Calculations on an In atom (neighbours O at 2.05, 2.06, 2.06 and 2.11 Å; nearest metal Zn at 3.15 Å; 3.94 Å from the defect) at an O vacancy with one H 2.5 Å away (charge 0; as H on metal; the missing O was bonded to 1 In, 1 Ga and 1 Zn; the metals nearest to the vacant site are In at 2.0 Å, Zn at 2.2 Å, In at 2.6 Å, Ga at 3.1 Å and Zn at 3.1 Å) in amorphous InGaZnO4 with a low mass density of 5.24 g cm⁻³ with DFT-r2SCAN (remark: a learned potential made the glass; this form is never the stable one in HSE06) yield a s contribution to the local spin moment in the PAW sphere of 0.001 electrons, an on-site p spin magnetisation within the PAW radius of 0.000 electrons and a n_d↑ − n_d↓ in the atom's PAW sphere of 0.000 electrons.

Calculations on a Ga atom (neighbours O at 1.82, 1.84, 1.87 and 1.87 Å; nearest metal Ga at 3.09 Å; 4.13 Å from the defect) at an O vacancy holding one H (charge 0; as H on metal; the missing O was bonded to 3 Ga; nearest metals Ga at 1.7 Å, Ga at 2.5 Å, Ga at 2.7 Å, Ga at 3.2 Å and Ga at 3.7 Å) in Ga2O3 in the amorphous phase with DFT-r2SCAN (remark: a learned potential made the glass; this form is never the stable one in HSE06) yield a s contribution to the local spin moment in the PAW sphere of 0.004 electrons, an on-site p spin magnetisation within the PAW radius of 0.003 electrons and a n_d↑ − n_d↓ in the atom's PAW sphere of 0.001 electrons.